compound & case & theory & remark & result \\
\hline
Rh growth on Rh(211) by thermal ALD, half-cycle A: Rh(acac)(CO)$_{2}$, half-cycle B: O$_{3}$ & doses: 10 Pa for 2 s then 100 Pa for 10 s, with 5 s purges, acac: acetylacetonate & a mean-field microkinetic model on r2SCAN+rVV10//rev-vdW-DF2 (worse than guessing on published processes) & this model missed its lab check; every site acts as a step edge in the model; the precursor already loosens a ligand as it lands; the model has no sink for the precursor's carbon, so any that stays limits growth; saturation is unsure, as dense layers rebuild the surface; the slab's lower magnetic state isn't used; no growth of Rh, with solid RhO2 favoured; that may be false, as this functional puts deposition too far uphill; not yet steady & net growth per cycle (GPC) of Rh at 100 °C 0.00 atoms/nm² \\
RhSi growth by thermal atomic layer deposition with alternating Rh(acac)3 (first) and Si$_{2}$H$_{6}$ (second) exposures on silicon-terminated, (011)-oriented RhSi in the MnP structure (b < a < c) & doses: 10 Pa for 2 s then 100 Pa for 10 s, with 5 s purges, acac: acetylacetonate & a mean-field microkinetic model on rev-vdW-DF2 (worse than guessing on published processes) & this model missed its lab check; growth from the precursor alone may be false; the model has no sink for the precursor's carbon, so any that stays limits growth; self-limited growth, with solid SiO2 favoured & net growth per cycle (GPC) of Rh at 400 °C 2.8 atoms/nm²; net growth per cycle (GPC) of Si at 400 °C 3.8 atoms/nm² \\